r²SCAN predicts that an O atom (bonded to 1 In and 2 Zn; 3.93 Å from the defect) at interstitial H (charge +1; as a hydroxyl; nearest metals Zn at 2.4 Å, Zn at 2.5 Å, Zn at 2.5 Å, Zn at 2.6 Å and Zn at 2.7 Å) in amorphous In-Zn oxide (In:Zn = 1:5) (remark: not checked against measurements; a learned potential made the glass; includes a lasting rearrangement of the glass; without the cell's charged background, about 0.2 eV higher per unit of positive charge; with the core hole its sign may differ) has an initial-state chemical shift of the O 1s binding energy from its mean in the defect-free film of -0.31 eV and an initial-state O 1s core-level binding energy shift relative to the same atom in the defect-free structure of -0.02 eV.
scalar-relativistic Hartree-Fock gives an isolated neutral Ru–In atom pair (lowest electronic state found, head-on collision, by centre-of-mass energy) (remark: not checked against measurements) a closest-approach distance at 1000 eV of 0.704 Å and a closest-approach distance at 3000 eV of 0.506 Å.